DFT results

Compound & Space group & Method & Result \\
\hline
tetragonal intermetallic TiCoGa₅ & P4/mmm, no. 123 & r2SCAN & average interband dielectric loss factor ε″ over the 800–2500 nm band 22 \\
hexagonal Zr₄GaSnN₂ (zirconium gallium tin nitride) & P6̄m2, no. 187 & r2SCAN & bare Drude plasma energy 4.50 eV; unscreened plasma energy (minimum over polarisation directions) 3.08 eV; position of the lowest plasmon resonance 14.80 eV; αs (opaque sample) 42 %; luminous transmittance of a 10 nm thick film 21 %; width of the energy range where the principal components of Re ε differ in sign 0.00 eV \\
Y2NbRh3 & R-3m & r2SCAN & shear modulus 58.8 GPa; elastic modulus (E) 156 GPa; ν 0.32; ρ 8.59 g/cm3; bulk modulus 146 GPa; elastic anisotropy (universal index) 0.88 \\
Na2SrSn3O8 & R3m & r2SCAN & hole eff. mass (ab plane) 6.9 m0 \\
hexagonal Zr₆RuTe₂ (zirconium ruthenium telluride) & P6̄2m, no. 189 & r2SCAN & Im ε_inter at ħω = 3 eV 15; Im ε_inter at ħω = 5 eV 7.5 \\
tetragonal intermetallic VCrMn & I4mm, no. 107 & r2SCAN & Vzz at the V nucleus 2.07 ×10²¹ V/m²; EFG asymmetry (V) 0.00; absolute value of the nuclear quadrupole coupling constant of vanadium 2.60 MHz; highest-frequency V NQR line 0.558 MHz; Vzz at the Cr nucleus 0.49 ×10²¹ V/m²; EFG asymmetry (Cr) 0.00 \\
monoclinic Na₂SrCeCl₈ (sodium strontium cerium chloride) & P2/m, no. 10 & r2SCAN+rVV10 & cell volume per atom 29 A^3/atom \\
α-potassium holmium tungstate & - & r2SCAN & K/μ 2.32; longitudinal sound velocity vL 4.74 km s⁻¹; vt 2.48 km s⁻¹; average acoustic velocity 2.78 km s⁻¹; Debye temp. 351 K; κ_min 0.98 W/(m·K) \\